First-principles data

When interstitial H at the coincidence interface of NiAl(110) with two sheets of graphene (most stable site, one solute atom per 1.04 nm², matched at 9:20 surface cells, rotated by 30°, graphene strained by 0.8% and -1.2%) is calculated with r2SCAN+rVV10 (remark: an idealized interface, with no sites tried inside the graphene), the shortest H-Ni distance from the solute is 1.67 Å, the shortest H-Al distance from the solute is 1.99 Å, the Bader partial charge of the H impurity atom is -0.45 e, the Hirshfeld magnetic moment of the H solute is 0.00 μ_B and the Voronoi cell volume of the H solute is 12.3 Å^3. We ran DFT-r2SCAN on interstitial H at the coincidence interface of NiAl(110) with O-terminated α-quartz SiO2(0001) (most stable site, one solute atom per 1.74 nm², matched at 15:8 surface cells, rotated by 30°, SiO2 strained by 2.9% and 0.8%) (remark: an idealized interface, with no sites tried inside the SiO2; the partner has distorted) and found that its shortest H-Ni distance from the solute is 1.60 Å, its Bader partial charge of the H impurity atom is -0.29 e and its Voronoi cell volume of the H solute is 13.9 Å^3. We ran DFT-r2SCAN on interstitial hydrogen at the Σ = 9 (221)[1-10] symmetrical tilt grain boundary in NiAl with the CsCl structure (most stable solute configuration, Γ = 1/0.74 atoms/nm²) and found that its shortest H-Ni distance from the solute is 1.60 Å, its shortest H-Al distance from the solute is 2.01 Å, its Bader partial charge of the H impurity atom is -0.61 e and its Voronoi cell volume of the H solute is 7.8 Å^3.